DFT results

| Crystal | System | Method | Remark | log10(θ) at adsorption-desorption equilibrium for the intact molecule, 250 °C, reactions ignored |
|---|---|---|---|---|
| TiN(100) (clean surface) | tricarbonyl(trimethylenemethane)ruthenium adsorbed on a full inhibitor layer of 1,2-ethanedithiol (bound by ethanedithiol → C2H5S2* + ½ H2; 3.4 per nm²), surface cell area 1.78 nm², p = 10 Pa | transition-state theory on optB88-vdW//r2SCAN+rVV10 | not checked against measurements; its electronic state is in doubt; the reference layer relaxed to a lower form; with estimated vibrations | -8.8 |
| bare copper(111) | dimethylbis(methylcyclopentadienyl)hafnium adsorbed on a full inhibitor layer of butanethiol (bound by BuSH → C4H9S* + ½ H2; 6.1 per nm²), surface cell area 1.48 nm², p = 10 Pa | transition-state theory on optB88-vdW//r2SCAN+rVV10 | not checked against measurements; with estimated vibrations | -8.8 |
| amorphous SiO<sub>2</sub> with 4.1 OH/nm² | Co(CO)3(NO) adsorbed, surface cell area 1.45 nm², p = 10 Pa | transition-state theory on optB88-vdW//r2SCAN+rVV10 | not checked against measurements; one patch of a glass that a learned potential made; the slab has a lower form | -6.1 |
| W(110)-(2×1)-O (0.5 ML, threefold hollow sites) | tetrakis(dimethylamido)hafnium adsorbed on a full inhibitor layer of (dimethylamino)trimethylsilane (bound by SiMe3(NMe2) → SiC3H9* + C2H6N*; 1.2 per nm²), less one molecule per cell,, surface cell area 1.70 nm², p = 10 Pa | transition-state theory on r2SCAN+rVV10 | not checked against measurements; with estimated vibrations | 0.0 |
| hydroxylated monoclinic HfO<sub>2</sub>(-111) surface with 2.3 terminal and 2.3 bridging OH groups per nm² | bis(ethylcyclopentadienyl)ruthenium adsorbed on a full inhibitor layer of aniline (bound by aniline + OH* → C6H6N* + H2O; 4.6 per nm²), surface cell area 1.31 nm², p = 10 Pa | transition-state theory on HSE06-D3(BJ)//r2SCAN+rVV10 | not checked against measurements; with estimated vibrations | -8.9 |
| bare ruthenium(0001) | (cyclopentadienyl)tris(dimethylamido)hafnium adsorbed on a full inhibitor layer of 1-octanethiol (bound by OctSH → C8H17S* + ½ H2; 5.7 per nm²), surface cell area 1.57 nm², p = 10 Pa | transition-state theory on optB88-vdW//r2SCAN+rVV10 | not checked against measurements; with estimated vibrations | -9.2 |